Simulation summary

1. slab model of the monoclinic ZrO₂ (111) surface (P21/c, free-standing, 5 cation layers), surface loading of 1 NH₃ for every 49 Å² of each face: r²SCAN+rVV10 (remark: the same calculation in HSE06 missed its lab check; sensitive to the arrangement of H; the k-mesh can miss a band edge) mean bulk-based ionization potential (IP) of the top and bottom surfaces 6.06 eV